According to r2SCAN meta-GGA, Ag2FeGeS4 (I-4, tetragonal) has a mean vibrational wavenumber of the Ag sublattice of 68 1/cm, a mean vibrational wavenumber of the Fe sublattice of 177 1/cm, a mean vibrational wavenumber of the Ge sublattice of 201 1/cm and a mean vibrational wavenumber of the S sublattice of 253 1/cm. At the r2SCAN meta-GGA level, Sr3CaSn4O12 (Pm, monoclinic) shows a mean vibrational wavenumber of the Sr sublattice of 142 1/cm, a mean vibrational wavenumber of the Ca sublattice of 185 1/cm, a mean vibrational wavenumber of the Sn sublattice of 220 1/cm and a mean vibrational wavenumber of the O sublattice of 405 1/cm.